Sc3N2 (space group P-3m1, trigonal) (+1.5% equibiaxial strain in (0001), other strain components zero) was studied in PBEsol, where its DOS near EF (about ±0.2 eV) equals 0.314 states/eV per atom, its strain energy per atom equals 7.181 meV atom⁻¹ and its direction-averaged in-plane stress σip (positive for tension) equals 5.367 GPa.

Within PBEsol, Ta2GaC (space group R3m, rhombohedral) is found to have a DOS near EF (about ±0.2 eV) of 0.345 states/eV per atom, a Fermi-surface average of vF of 5.443 10⁵ m/s, a Voigt–Reuss–Hill shear modulus of 127.9 GPa, an E_VRH of 319.7 GPa, an elastic stiffness coefficient c11 of 375.6 GPa and an elastic stiffness coefficient c12 of 114.3 GPa.

Within r2SCAN, CsCl-type VRu (ε_biax = -1% in the (111) plane) is found to have a DOS near EF (about ±0.2 eV) of 1.504 states/eV per atom, a Fermi-surface average of vF of 3.204 10⁵ m/s, a strain energy per atom of 3.361 meV atom⁻¹ and a direction-averaged in-plane stress σip (positive for tension) of -4.180 GPa.

Within BLYP, Hf4Pd (space group I4/mmm, tetragonal) is found to have a DOS near EF (about ±0.2 eV) of 1.091 states/eV per atom.

SrCaLi (space group P4/nmm, tetragonal) was studied in PBEsol (remark: doubtful), where its DOS near EF (about ±0.2 eV) equals 1.036 states/eV per atom.

Al5N2P2As (space group R3m, rhombohedral) (under uniaxial strain of -3% in the [1-100] direction) was studied in LDA, where its DOS near EF (about ±0.2 eV) equals 0.066 states/eV per atom.

Within PBEsol, MgGa3 (space group I4/mmm, tetragonal) is found to have a DOS near EF (about ±0.2 eV) of 0.350 states/eV per atom, a Fermi-surface average of vF of 12.72 10⁵ m/s, a Drude ħω_p (rms average over x, y and z) of 9.527 eV, a basal-plane Drude plasma energy ħω_p of 9.568 eV, a Drude ħω_p (c-axis component) of 9.446 eV and a ⟨ρλ⟩ (orientational average) of 7.483 10⁻¹⁶ Ω m².

CuBr3 (space group C2/m, monoclinic) was studied in rVV10, where its DOS near EF (about ±0.2 eV) equals 1.319 states/eV per atom.

NbNi6Ge (space group P-6m2, hexagonal) was studied in vdW-DF-cx, where its DOS near EF (about ±0.2 eV) equals 0.459 states/eV per atom.

Ta2HfC3 (space group Immm) (on the lattice of Ta2TiC3) was studied in HSE06, where its DOS near EF (about ±0.2 eV) equals 0.216 states/eV per atom.

Co5Al4Pb (space group P4/mmm, tetragonal) was studied in WC, where its DOS near EF (about ±0.2 eV) equals 0.565 states/eV per atom.

Mg4LiAg2 (space group R-3m, rhombohedral) was studied in HSEsol+SOC, where its DOS near EF (about ±0.2 eV) equals 0.331 states/eV per atom.

Au3AsTe4 (space group I-42m, tetragonal) (ε_biax = +2.25% in the (001) plane) was studied in r²SCAN+D4, where its DOS near EF (about ±0.2 eV) equals 0.412 states/eV per atom, its strain energy per atom equals 3.369 meV atom⁻¹ and its direction-averaged in-plane stress σip (positive for tension) equals 0.770 GPa.

Within r²SCAN+SOC, BaCuGaSn2 (space group I4mm) is found to have a DOS near EF (about ±0.2 eV) of 0.320 states/eV per atom.

CaLaAuCu (space group F-43m, cubic) was studied in LDA, where its DOS near EF (about ±0.2 eV) equals 0.665 states/eV per atom, its Fermi-surface average of vF equals 4.662 10⁵ m/s, its Voigt–Reuss–Hill shear modulus equals 24.93 GPa, its E_VRH equals 66.82 GPa, its elastic stiffness coefficient c11 equals 98.74 GPa and its elastic stiffness coefficient c12 equals 55.09 GPa.

ordered Zr0.5Ti0.5NiGe2 (space group P4mm, tetragonal) (pressurized to 10 GPa) was studied in HSE12s, where its DOS near EF (about ±0.2 eV) equals 0.373 states/eV per atom.

Ti2Li (space group I4/mmm, tetragonal) (fixed Ti2Ag cell) was studied in LDA, where its DOS near EF (about ±0.2 eV) equals 0.786 states/eV per atom and its Fermi-surface average of vF equals 3.013 10⁵ m/s.

rock-salt SnAs (space group Fm-3m) (at 1 GPa) was studied in LDA, where its DOS near EF (about ±0.2 eV) equals 0.302 states/eV per atom and its Fermi-surface average of vF equals 15.45 10⁵ m/s.

Within HSEsol+SOC, Sc2Hf3N4 (space group P-3m1, trigonal) is found to have a DOS near EF (about ±0.2 eV) of 0.219 states/eV per atom.

hexagonal MoP (ε_biax = +3% in the (11-20) plane) was studied in LDA, where its DOS near EF (about ±0.2 eV) equals 0.399 states/eV per atom, its Fermi-surface average of vF equals 6.151 10⁵ m/s, its strain energy per atom equals 37.39 meV atom⁻¹ and its direction-averaged in-plane stress σip (positive for tension) equals 13.89 GPa.

Within LDA, LuCoC2 (space group Amm2, orthorhombic) (+2.25% [001]/[010] shear strain) is found to have a DOS near EF (about ±0.2 eV) of 0.398 states/eV per atom.

Cu2Ga3 (space group P-3m1, trigonal) was studied in r2SCAN, where its DOS near EF (about ±0.2 eV) equals 0.357 states/eV per atom.

CuTiP2 (space group P4/nmm, tetragonal) (fixed CuZrP2 cell) was studied in r2SCAN (remark: doubtful: the average over energy may be far from the value at the Fermi level itself, and can even change the other way), where its DOS near EF (about ±0.2 eV) equals 0.379 states/eV per atom.

Within PBEsol, Ca3In2Ge (space group Cmmm, orthorhombic) (remark: doubtful) is found to have a DOS near EF (about ±0.2 eV) of 0.284 states/eV per atom.